First-principles data

| crystal | system | theory | remark | result |
|---|---|---|---|---|
| non-crystalline InGaZnO4 | O atom (bonded to 2 Ga and 1 Zn; to 1 In, 2 Ga and 1 Zn without the defect; 2.80 Å from the defect) at an O vacancy (charge 0; the missing O was bonded to 1 In, 1 Ga and 1 Zn; nearest metals In at 1.6 Å, Ga at 1.6 Å, Zn at 2.7 Å, Zn at 3.1 Å and Ga at 3.4 Å) | DFT (r2SCAN) | not checked against measurements; a learned potential made the glass; with the core hole its sign may differ | O 1s BE shift (initial state only) vs. mean O BE of the defect-free film -0.57 eV; initial-state chemical shift of the O 1s XPS binding energy from the same atom's defect-free value -0.45 eV |
| amorphous In-Ga-Zn oxide (In:Ga:Zn = 2:1:1) | O atom (bonded to 2 In and 1 Zn; to 2 In and 1 Ga without the defect; 2.14 Å from the defect) at an O vacancy (charge +2; the missing O was bonded to 2 In and 2 Zn; nearest metals Zn at 1.8 Å, Zn at 2.1 Å, In at 2.3 Å, In at 2.7 Å and Ga at 3.3 Å) | DFT (r2SCAN) | not checked against measurements; a learned potential made the glass; includes a lasting rearrangement of the glass; without the cell's charged background, about 0.2 eV higher per unit of positive charge; with the core hole its sign may differ | O 1s BE shift (initial state only) vs. mean O BE of the defect-free film -0.20 eV; initial-state chemical shift of the O 1s XPS binding energy from the same atom's defect-free value 0.07 eV |
| amorphous In-Ga-Zn oxide (In:Ga:Zn = 2:3:1) | O atom (bonded to 3 In and 1 Zn; 3.69 Å from the defect) at interstitial H (charge +1; as a hydroxyl; nearest metals Ga at 2.4 Å, Ga at 2.7 Å, In at 2.7 Å, Zn at 2.8 Å and Ga at 2.9 Å) | DFT (r2SCAN) | not checked against measurements; a learned potential made the glass; without the cell's charged background, about 0.2 eV higher per unit of positive charge; with the core hole its sign may differ | O 1s BE shift (initial state only) vs. mean O BE of the defect-free film 0.61 eV; initial-state chemical shift of the O 1s XPS binding energy from the same atom's defect-free value 0.05 eV |
| amorphous mixed oxide of indium, gallium and zinc in the atomic proportions 5:1:6 | O atom (bonded to 3 In and 1 Zn; 3.32 Å from the defect) at interstitial H (charge -1; as H on metal; nearest metals In at 1.9 Å, Zn at 1.9 Å, Zn at 2.4 Å, In at 2.5 Å and Ga at 3.2 Å) | DFT (r2SCAN) | not checked against measurements; a learned potential made the glass; usually not the lowest form at this charge; without the cell's charged background, about 0.2 eV higher per unit of positive charge; with the core hole its sign may differ | O 1s BE shift (initial state only) vs. mean O BE of the defect-free film -0.27 eV; initial-state chemical shift of the O 1s XPS binding energy from the same atom's defect-free value -0.13 eV |
| amorphous In-Ga-Zn oxide (In:Ga:Zn = 1:1:4) | O atom (bonded to 1 In, 1 Ga and 2 Zn; 3.20 Å from the defect) at interstitial H (charge -1; as H on metal; nearest metals Zn at 1.6 Å, Zn at 1.7 Å, Zn at 2.9 Å, Ga at 3.2 Å and In at 3.5 Å) | DFT (r2SCAN) | not checked against measurements; a learned potential made the glass; usually not the lowest form at this charge; includes a lasting rearrangement of the glass; without the cell's charged background, about 0.2 eV higher per unit of positive charge; with the core hole its sign may differ | O 1s BE shift (initial state only) vs. mean O BE of the defect-free film 0.74 eV; initial-state chemical shift of the O 1s XPS binding energy from the same atom's defect-free value 0.01 eV |
| indium gallium oxide (amorphous, 1 In per 2 Ga) | O atom (bonded to 3 Ga; 2.42 Å from the defect) at an O vacancy (charge +2; the missing O was bonded to 4 Ga; nearest metals Ga at 2.1 Å, Ga at 2.1 Å, Ga at 2.1 Å, Ga at 2.2 Å and Ga at 3.3 Å) | DFT (r2SCAN) | not checked against measurements; a learned potential made the glass; without the cell's charged background, about 0.2 eV higher per unit of positive charge; with the core hole its sign may differ | O 1s BE shift (initial state only) vs. mean O BE of the defect-free film -0.21 eV; initial-state chemical shift of the O 1s XPS binding energy from the same atom's defect-free value 0.43 eV |
| amorphous In-Ga-Zn oxide (In:Ga:Zn = 3:1:2) | O atom (neighbours Zn at 2.02 Å (which has 4 O), Ga at 2.10 Å (5 O), In at 2.22 Å (6 O), In at 2.24 Å (6 O)), defect-free, quenched sample 2 | DFT (r2SCAN) | not checked against measurements; a learned potential made the glass | O 1s BE shift (initial state only) vs. mean O BE of the defect-free film -0.02 eV |
| amorphous In-Ga-Zn oxide (In:Ga:Zn = 4:2:3) | O atom (bonded to 2 In and 1 Zn; 3.26 Å from the defect) at an O vacancy (charge +2; the missing O was bonded to 1 In, 1 Ga and 1 Zn; nearest metals Zn at 2.1 Å, Ga at 2.4 Å, In at 2.5 Å, In at 3.0 Å and Zn at 3.0 Å) | DFT (r2SCAN) | not checked against measurements; a learned potential made the glass; without the cell's charged background, about 0.2 eV higher per unit of positive charge; with the core hole its sign may differ | O 1s BE shift (initial state only) vs. mean O BE of the defect-free film 0.09 eV; initial-state chemical shift of the O 1s XPS binding energy from the same atom's defect-free value 0.18 eV |